- underdense amorphous InGaZnO4 of density 5.53 g/cm³, In atom (neighbours O at 2.15, 2.18, 2.20, 2.23 and 2.33 Å; H at 1.84 Å; nearest metal In at 3.15 Å; 1.84 Å from the defect) at interstitial H (charge -1; as H on metal; nearest metals In at 1.8 Å, In at 2.3 Å, Ga at 3.2 Å, Zn at 3.5 Å and Ga at 3.5 Å): LAK ΔSCF on r2SCAN geometries (remark: not checked against measurements; a learned potential made the glass; usually not the lowest form at this charge; without the cell's charged background, about 0.2 eV higher per unit of positive charge) core-level In 3d binding-energy shift (relative to its element's mean in the defect-free film) -0.28 eV
- the gas-phase dissociation GeHEt → GeH + C2H5: ωB97M-V//ωB97X-D3(BJ) (remark: not checked against measurements) bond dissociation energy at 0 K 2.52 eV
- breakup of adsorbed Al(CH3CH(CH2)CH3)F into surface-bound AlF and CH3CH(CH2)CH3 fragments on the Al/Ir-terminated (110) face of IrAl: rev-vdW-DF2 (remark: this method puts whole depositions too far uphill) reaction energy (each species adsorbed separately) -0.06 eV
- bare Mo(110) slab, reaction BuSH → C4H9S* + H* (by C-H scission; BuSH = butanethiol), 1.12 nm² cell: optB88-vdW//r2SCAN+rVV10 (remark: not checked against measurements) reaction energy (from the separated reactants to the adsorbed products) -2.04 eV
- gaseous RhCp(CNMe), name: (cyclopentadienyl)(methyl isocyanide)rhodium: r2SCAN-D4//ωB97X-D3(BJ) (remark: not checked against measurements) anion vertical detachment energy 1.64 eV
- amorphous HfO2 with 6.7 OH per nm², HfCl4 adsorbed on a full inhibitor layer of benzenethiol (bound by PhSH + OH* → C6H5S* + H2O; 4.2 per nm²), less one molecule per cell,, 1.19 nm² cell: optB88-vdW//r2SCAN+rVV10 (remark: not checked against measurements; one patch of a glass that a learned potential made) molecular adsorption energy (negative if bound) -1.27 eV
- Nb,N-codoped polar orthorhombic Hf0.5Zr0.5O2 (Pca2₁) with Nb on 6.25% of cation sites and N on 3.12% of anion sites, stress-free, one quasi-random Hf15Zr15Nb2O62N2 cell, uniform polarization reversal with the polar and spacer layers swapping roles: HSE06 on r2SCAN+rVV10 geometries (remark: another path to the same state is lower) calculated band gap (at the transition state) 4.84 eV
- reaction NbCl5(OH2)⁺(g) → NbCl4(OH2)⁺(g) + Cl(g): ωB97M-V//ωB97X-D3(BJ) (remark: not checked against measurements) dissociation energy at 0 K 0.59 eV
- methylated a-SiO2 (SiOCH model) with 2.8 Si-CH3 and 1.4 OH per nm², bis(ethylcyclopentadienyl)ruthenium adsorbed on a full inhibitor layer of butylphosphonic acid (bound by BuPO3H2 + OH* → PC4H10O3* + H2O; 0.7 per nm²), 1.45 nm² cell: transition-state theory on optB88-vdW//r2SCAN+rVV10 (remark: not checked against measurements; one patch of a glass that a learned potential made; the slab may have a lower form; with estimated vibrations) Arrhenius activation energy of molecular desorption (250 °C) 1.05 eV, log10 of the rate constant of molecular desorption in s⁻¹ (150 °C) 5.7, log10 of the rate constant of molecular desorption in s⁻¹ (250 °C) 8.1, log10 of the rate constant of molecular desorption in s⁻¹ (350 °C) 9.7
- a Si dangling bond (backed by two N and one O) with added OH near the interface of Si4O5N2 on Si(001), 4.1 Å into the amorphous Si4O5N2 from interface 1: DFT-HSE06 (remark: one site in one model; the site was built around H, so may be tight; a lower structure may be missing; not checked against measurements) passivation reaction energy (negative if exothermic) exchanging atoms with O2 molecules and H2 molecules (Fermi level at mid-gap of Si) -3.71 eV, passivation reaction energy (negative if exothermic) from H2O, releasing 1/2 H2 (Fermi level at mid-gap of Si) -1.10 eV
- clean (100)-oriented TiN surface, reaction [C2H6N]* + Ru(C6H6)(chd) → [C2H6N]Ru(C6H6)* + chd (Ru(C6H6)(chd) = (benzene)(1,3-cyclohexadiene)ruthenium) at a full inhibitor layer of bis(dimethylamino)dimethylsilane (bound by SiMe2(NMe2)2 → SiC4H12N* + C2H6N*; 1.1 per nm²), 1.78 nm² cell, gas at 10 Pa: transition-state theory on optB88-vdW//r2SCAN+rVV10 (remark: not checked against measurements; from a constrained structure, not a true saddle; its electronic state is in doubt; the true top may be higher; with estimated vibrations) log10 of the rate constant of the reaction from the adsorbed state in s⁻¹ (250 °C) -11.6
- AlN(0001) slab in which three of every four top aluminum atoms carry NH2 and the fourth carries NH3, reaction N-H* + HfCp2Cl2 → N-Hf(C5H5)Cl2* + CpH (with that N pulled off the surface, so that the unit has no bond to the surface; HfCp2Cl2 = dichlorobis(cyclopentadienyl)hafnium), 1.00 nm² cell: HSE06-D3(BJ)//r2SCAN+rVV10 (remark: r2SCAN+rVV10 missed its lab check on barriers; a higher saddle may lie on the way; a lower path may exist; the polar slab has an unscreened field) activation barrier (from the adsorbed state) 3.17 eV, transition-state energy (relative to the separated reactants) 2.35 eV
- gas-phase dissociative electron attachment e⁻ + SiMe(NEt2) → Si(NEt2)⁻ + CH3: r2SCAN-D4//ωB97X-D3(BJ) (remark: not checked against measurements; a ground state's spin is unsure) thermochemical threshold energy at 0 K 2.51 eV
- H-covered Si(001)-2×1, with one Ge atom in the nearest like top site that isn't bonded to the site, reaction H* + H* → H2(g) (recombinative desorption) at neighbouring atoms of two dimers in one row (Si-H and Si-H), 2.36 nm² cell: r2SCAN+rVV10 zero-point correction to the activation barrier -0.10 eV, zero-point correction to the reaction energy (to the separated products) -0.16 eV
- the fifth intermediate in the aqueous cleavage of the Si-N bond of Si(NH2)3-NHSiH3 (a cluster model of silicon nitride) by HF with HCl, 3 further explicit waters, etchant at 1 mol/L, its parts already together, associative path; at this point: adduct: ωB97M-V/SMD//B3LYP-D4 Si-N Wiberg bond order (bond to the leaving group) 0.45, intrinsic atomic orbital charge on the central Si 1.77 e, intrinsic atomic orbital charge on the leaving N -0.93 e
- the reaction EtCpH* → (EtCp)* + H* on Rh(111), EtCpH: 1-ethylcyclopentadiene: RPBE//rev-vdW-DF2 activation barrier from the adsorbed reactant 0.36 eV, energy of the transition state relative to the gas-phase reactant -0.15 eV